DFT results

Within PBEsol on HSE06 geometries, a Cd-on-In substitution in c-In2O3 (charge +1, spin 1, on the In site with 6 O at a mean 2.19 Å, about C2 symmetry, nucleus: In with 6 O at 2.13 to 2.19 Å, 2.19 Å from the atom with the most spin, mean of 2 alike) (remark: a lower, rearranged state exists) is found to have a CQ(¹¹⁵In) of -95.5 MHz and a site spin magnetisation (Voronoi-cell integration) of -0.004 electrons.